Calculated properties

Formula; Case; Theory; Remark; Result
combined attack of HF and H3O⁺ on a Ti(OH)2F-OTi(OH)3 cluster representing TiO2 with Ti–O bond rupture in aqueous medium; 3 more waters included explicitly, 1 mol dm⁻³ etchant with its components already associated, metal first takes up the new ligand; LC-ωPBE-D3(BJ)/SMD//B3LYP-D4; "this method missed its lab check; the vibrations don't confirm a saddle; includes the metal's uptake of water; the metal may hold too few waters; forms with a further bridge, which can be much lower, were left out"; free energy of activation from the separated reactants to the first transition state at 25 °C (Ti–F bond formation with 2 hydrogen transfers) 25.8 kJ/mol
aqueous reaction between the F⁻ anion and SiF3-CH2SiH3 (a cluster analogue of SiC or SiCO) that breaks the Si–C linkage; microsolvated by 3 extra waters, 1 mol/L etchant, associative route; ωB97M-V/C-PCM//B3LYP-D4; "this method missed its lab check; no saddle was found, so a constrained structure stands in for it; in ωB97M-V/SMD it lies below a neighboring minimum, so is no barrier from that side"; G(TS1) − G(separated reactants) for Si–F formation at 25 °C 37.9 kJ/mol
the aqueous cleavage of the Ge-Ge bond of Ge(GeH3)3-GeH3 (a cluster model of germanium) by water; 3 further explicit waters, in pure water, direct path with no adduct; PBE0-D3(BJ)/SMD//B3LYP-D4; "this method missed its lab check; no saddle was found, so a constrained structure stands in for it"; free energy of the first transition state (Ge–O bond formation, Ge–Ge bond breaking and hydrogen transfer) with respect to the isolated reactants at 25 °C 187.8 kJ/mol
aqueous cleavage of the Si-O bond of SiH-O at a corner of the cage Si4O6, whose other corners bear H (a cluster model of hydrogen silsesquioxane) by OH⁻; microsolvated by 3 extra waters, 1 mol/L etchant, associative route; ωB97M-V/C-PCM//B3LYP-D4; "this method missed its lab check; no saddle was found, so a constrained structure stands in for it"; G(TS1) − G(separated reactants) for Si–O formation at 25 °C 48.6 kJ/mol